According to RPBE ΔSCF on r2SCAN+rVV10 geometries, a surface Co atom (bonded to 9 Co, and to Si of the adsorbate; level with the adsorbate-free surface's top heavy atom; one of 2 alike) beside the adsorbed product of the step SiH2Cl* → SiH2* + Cl* (earlier: SiH2Cl2 dissociates at its bond to Cl) on bare Co(0001) (coverage 1.19 per nm²) (remark: its lab check passed, but had no case like this; the product may have lower forms; about the mean of a spin-split line) has a core-level Co 2p3/2 binding-energy shift (relative to the substrate's own line) of -0.08 eV.
According to RPBE ΔSCF on r2SCAN+rVV10 geometries, a Co atom (bonded to 3 C, and to 2 Si and 2 Ni of the surface) of intact adsorbed CoCp(CO)2 on clean NiSi(010) (Pnma setting, b the shortest axis) (θ = 0.89 nm⁻²) (remark: not checked against measurements; the thin slab distorts; the surface is metastable, as it has a lower form; partly dissociated, with a bond stretched by over 18%; less sure for a transition metal in a compound) has a core-level Co 2p3/2 binding-energy shift (relative to Co bonded to 7 C in gaseous CoCp(CO)2, after adding the adsorbate-free surface's work function) of -2.78 eV.
At the r2SCAN ΔSCF on r2SCAN+rVV10 geometries level, a Co atom (bonded to 4 C and Co) of intact adsorbed dicobalt hexacarbonyl tert-butylacetylene on beta-Si3N4 (0001) (clean surface) (θ = 0.67 nm⁻²) (remark: not checked against measurements; the surface is metastable, as it has a lower form; partly dissociated, with a bond stretched by over 18%; at best metastable, as a reacted form is lower; a bond of the surface opens; less sure for a transition metal in a compound) shows a core-level Co 2p3/2 binding-energy shift (relative to Co bonded to 5 C and Co in gaseous CCTBA) of -0.70 eV, an initial-state part of the Co 2p3/2 shift (relative to Co bonded to 5 C and Co in gaseous CCTBA) of 0.41 eV and a final-state (screening) part of the Co 2p3/2 shift (relative to Co bonded to 5 C and Co in gaseous CCTBA) of -1.11 eV.
According to PBEsol ΔSCF on r2SCAN+rVV10 geometries, a Co atom (bonded to 7 C, and to Si of the surface) of intact adsorbed CoCp(CO)2 on dried amorphous SiO2 substrate with exposed, strained silicon sites and 1.4 × 10¹⁴ free OH groups per cm² (θ = 0.69 nm⁻²) (remark: not checked against measurements; one small patch, and a learned potential made the glass; the surface is metastable, as it has a lower form; at best metastable, as a reacted form is lower; less sure for a transition metal in a compound) has a core-level Co 2p3/2 binding-energy shift (relative to Co bonded to 7 C in gaseous CoCp(CO)2) of 1.04 eV.